K3Tm3US8 [R-3m] was studied in HSE06 hybrid DFT (remark: 4f levels left out), where its calculated band gap equals 2.76 eV.

Fe3RhIr12 [P4/mmm] was studied in r2SCAN meta-GGA, where its E_form equals -0.07 eV per atom.

Within r2SCAN meta-GGA, Cs2MgZn3F12 [R-3m] is found to have a cesium 5p occupation number per atom of 6.0, a normalized first moment of the occupied Cs 5p projected density of states about EF of -4.99 eV, a zinc 3d occupation number per atom of 9.7, a normalized first moment of the occupied Zn 3d projected density of states about EF of -4.22 eV, a fluorine 2p occupation number per atom of 5.7 and a normalized first moment of the occupied F 2p projected density of states about EF of -2.21 eV.

Within r2SCAN meta-GGA, Hf6MnP2 [P-62m] is found to have a worst-axis ρ0λ of 60.7 ×10⁻¹⁶ Ω m².

Within r2SCAN meta-GGA, HfNiPdIn [F-43m] is found to have a D(EF) of 0.61 per eV per atom.

Within r2SCAN meta-GGA, ScTiCoRu [F-43m] is found to have a magnetization M of 0.00 μ_B/atom.

Within r2SCAN+U+rVV10, Cs2LiCrI6 [P-3m1] is found to have a largest spin magnetic moment in an atom-centered sphere of 3.20 μ_B.

PuGa [Immm] was studied in r2SCAN meta-GGA, where its Pu 6d PDOS at EF (states/eV/Pu atom) equals 0.33, its Pu 5f PDOS at EF (states/eV/Pu atom) equals 1.85, its Ga 4s PDOS at EF (states/eV/Ga atom) equals 0.019 and its Ga 4p PDOS at EF (states/eV/Ga atom) equals 0.24.

Within r2SCAN+U, YMnGeO5 [P-1] is found to have a principal EFG component Vzz at the Y site of -9.31 ×10²¹ V/m², an Y-site field-gradient asymmetry parameter of 0.45, a principal EFG component Vzz at the Ge site of -5.21 ×10²¹ V/m², a Ge-site field-gradient asymmetry parameter of 0.65, a magnitude of the Ge quadrupole coupling constant of 24.7 MHz and a highest pure quadrupole resonance frequency of germanium of 3.97 MHz.

Rh6CuAl5 [Cmmm] was studied in r2SCAN meta-GGA, where its spectral reflectance R(λ) at 450 nm equals 51 %, its spectral reflectance R(λ) at 550 nm equals 50 %, its spectral reflectance R(λ) at 633 nm equals 52 % and its spectral reflectance R(λ) at 650 nm equals 53 %.

Within r2SCAN+rVV10, CdSnBi2 [I-42d] is found to have a Cd 4d PDOS at EF (states/eV/Cd atom) of 0.002, a Sn 5s PDOS at EF (states/eV/Sn atom) of 0.007, a Sn 5p PDOS at EF (states/eV/Sn atom) of 0.014, a Bi 6s PDOS at EF (states/eV/Bi atom) of 0.002 and a Bi 6p PDOS at EF (states/eV/Bi atom) of 0.062.

Hf3Mo2Ga3 [P6_3/mcm] was studied in r2SCAN meta-GGA, where its density of states at the Fermi level with spin-orbit coupling equals 0.36 per eV per atom.

NaLuSe2 [R-3m] was studied in r2SCAN+rVV10, where its lutetium 5d occupation number per atom equals 1.9, its lutetium 4f occupation number per atom equals 14, its Lu 4f-band center vs. VBM (occupied states) equals -4.21 eV, its selenium 4p occupation number per atom equals 4.9 and its Se 4p-band center vs. VBM (occupied states) equals -1.93 eV.

Within r2SCAN+rVV10, Cs6HgCl8 [R-3] is found to have a V/N of 36.3 Å³ per atom.

Zr2Co3Pt [R-3m] was studied in r2SCAN meta-GGA, where its ħω_p equals 2.99 eV, its rms band velocity at the Fermi level equals 2.51 ×10⁵ m/s, its bulk resistivity × electron mean free path equals 15.6 ×10⁻¹⁶ Ω m², its lowest Drude plasma frequency equals 2.97 eV, its maximum plasma frequency equals 3.01 eV and its ρ × λ (best axis) equals 14.4 ×10⁻¹⁶ Ω m².

Within r2SCAN shifted to the HSE06 gap, CsPr(SeO4)2 [P-3] is found to have a long-wavelength limit of the optical refractive index n∞ of 1.61, an optical permittivity ε_opt of 2.59, a refractive index n (λ = 589 nm) of 1.63, an optical birefringence (λ → ∞) of 0.029, an optical anisotropy Δn (589 nm) of 0.030 and an Abbe number Vd of 53.

Within r2SCAN+U, elpasolite-type K2LiFeF6 is found to have a hydrostatic pressure coefficient of the energy gap of -12.1 meV/GPa, a calculated band gap volume deformation potential of 0.66 eV, a calculated volume deformation potential of the minimum direct band gap of 0.67 eV, a logarithmic volume derivative of the magnetic moment of 0.00 and a hydrostatic bulk modulus of 54.8 GPa.

NpCl3F [C2/m] was studied in r2SCAN+rVV10, where its effective hole mass parallel to b equals 2.8 m0, its effective hole mass along a direction 4° from the a axis equals 14 m0 and its hole effective mass at 4 degrees from the direction perpendicular to the ab plane equals 36 m0.

Within r2SCAN+rVV10, C12H8CoN4O2 [P2_1/c] is found to have a Pugh ratio (K/G) of 1.97, a compressional wave velocity of 4.99 km/s, a shear-wave speed cs of 2.75 km/s, a mean acoustic wave velocity of 3.06 km/s, a Debye temperature of 420 K and a minimum lattice thermal conductivity κ_min of 1.2 W/m·K.

Within r2SCAN meta-GGA, Co13Ga9 [C2/m] is found to have a worst-axis ρ0λ of 21.1 ×10⁻¹⁶ Ω m² and a spin polarization of the current of 90 %.

BaSr(SeO4)2 [R-3] was studied in HSE06 hybrid DFT, where its calculated band gap equals 6.06 eV.

Within r2SCAN meta-GGA, Pd2SnP [Pnma] is found to have a C_abs/V of a small sphere in water (400–700 nm) of 16 μm²/μm³ and a C_abs/V of a small sphere in water (700–1350 nm) of 4.4 μm²/μm³.

La5CoAu2N [Cmc2_1] was studied in r2SCAN meta-GGA, where its gold 5d occupation number per atom equals 9.6, its normalized first moment of the occupied Au 5d projected density of states about EF equals -4.88 eV, its nitrogen 2p occupation number per atom equals 3.8 and its normalized first moment of the occupied N 2p projected density of states about EF equals -3.18 eV.

CaRuRhB2 [I-4m2] was studied in r2SCAN meta-GGA, where its average net Bader charge per Ca atom equals 1.45 e, its average net Bader charge per Ru atom equals -0.44 e, its average net Bader charge per Rh atom equals -0.58 e and its average net Bader charge per B atom equals -0.22 e.